compound  system  theory  remark  result
hydroxylated monoclinic HfO2(-111), with 2.3 terminal OH and 2.3 bridging OH per nm²  C atom (in C8H13HfO; bonded to 3 C and Hf) of the adsorbed product of the step O-H* + Hf(MeCp)2Me(OMe) → O-Hf(MeCp)Me(OMe)* + MeCpH, coverage 0.76 per nm²  r²SCAN ΔSCF on r²SCAN+rVV10 geometries  its lab check passed, but had no case like this; the product may have lower forms  C 1s core-level binding energy (CLBE, from the surface's pre-adsorption vacuum level, aligned to one measured peak) 289.80 eV
a-SiO₂ with an OH site density of 4.1 sites/nm²  reaction O-H* + HfCp2Cl2 → O-Hf(C5H5)2Cl* + HCl (HfCp2Cl2 = dichlorobis(cyclopentadienyl)hafnium) at a full inhibitor layer of bis(dimethylamino)dimethylsilane (bound by SiMe2(NMe2)2 + H* → SiC4H12N* + C2H7N; 2.1 per nm²), less one molecule per cell,, A = 1.45 nm², P = 10 Pa  transition-state theory on optB88-vdW//r²SCAN+rVV10  not checked against measurements; one patch of a glass that a learned potential made; the reference layer relaxed to a lower form; the slab has a lower form; with estimated vibrations  Arrhenius activation energy E_a with the adsorbed state as initial state, T = 250 °C 1.15 eV; log10[k(250 °C)/s⁻¹] for the adsorbed precursor state reacting 0.6; log10(k_rev/s⁻¹) at 250 °C 7.1; log10 of the reactive sticking probability at 250 °C -7.4